crystal & space group & case & method & remark & result \\
\hline
an extra Mg atom in amorphous SiO2 & - & mean over cells' lowest sites & HSE06 on r2SCAN geometries & not checked against measurements; a learned potential made the glass & transition level above valence band (+2/0) 4.31 eV \\
interstitial S inside the layer of free-standing Janus 2H-WSSe monolayer & - & - & r2SCAN+rVV10 & the same atoms are lower as another defect; such values missed their lab check & transition level above valence band (0/-1) 2.16 eV; transition level below conduction band (0/-1) -0.31 eV; transition level relative to the vacuum level (0/-1) -3.50 eV; transition level above valence band (-1/-2) 2.33 eV; transition level below conduction band (-1/-2) -0.48 eV; transition level relative to the vacuum level (-1/-2) -3.34 eV \\
zinc-blende InSb & F-43m & Ti on In's site & r2SCAN+rVV10 with HSE06 band edges & an unsure finite-size correction; spin-orbit coupling matters here, and is left out; less sure for a partly filled d or f shell; this method missed its lab check & transition level above valence band (+1/0) 0.27 eV; transition level below conduction band (+1/0) 0.09 eV \\
β-Ga2O3 & C2/m & substitutional As impurity at the O site (As_{O}), on O bonded to 3 Ga at 1.91 Å on average, magnetization 1 μB per cell at charge +2 and 0 μB per cell at charge +1, not the lowest-energy form at charge +1 & DD-r2SCAN & one charge is never the lowest (negative U) & transition level above valence band (+2/+1) 2.90 eV; transition level below conduction band (+2/+1) 2.64 eV \\
sinoite (Si2ON2) & - & substitutional S impurity at the O site (S_{O}) & HSE06 hybrid DFT & the host's gap may be too narrow & transition level above valence band (+1/0) 0.26 eV; transition level below conduction band (+1/0) 6.34 eV; transition level above valence band (0/-2) 5.94 eV; transition level below conduction band (0/-2) 0.66 eV \\
Ni adatom on a freestanding GaSe monolayer & - & - & r2SCAN+rVV10 & the same atoms are lower as another defect; such values missed their lab check & transition level above valence band (+1/0) 0.65 eV; transition level below conduction band (+1/0) 1.94 eV; transition level relative to the vacuum level (+1/0) -5.44 eV; transition level above valence band (0/-1) 2.12 eV; transition level below conduction band (0/-1) 0.47 eV; transition level relative to the vacuum level (0/-1) -3.96 eV \\
sapphire (Al2O3) & - & substitutional Ru impurity at the Al site (Ru_{Al}) & DD-RSH-CAM & less sure for a partly filled d or f shell; the host's gap may be too wide & transition level above valence band (+2/+1) 2.36 eV; transition level below conduction band (+2/+1) 7.62 eV; transition level above valence band (+1/0) 3.72 eV; transition level below conduction band (+1/0) 6.26 eV; transition level above valence band (0/-1) 5.54 eV; transition level below conduction band (0/-1) 4.44 eV \\
a vacancy of W beside a vacancy of Se in free-standing monolayer 2H-WSe2 & - & - & r2SCAN+rVV10 & such values missed their lab check & transition level above valence band (+1/0) -0.11 eV; transition level below conduction band (+1/0) 1.81 eV; transition level relative to the vacuum level (+1/0) -5.45 eV; transition level above valence band (0/-1) 0.90 eV; transition level below conduction band (0/-1) 0.80 eV; transition level relative to the vacuum level (0/-1) -4.45 eV \\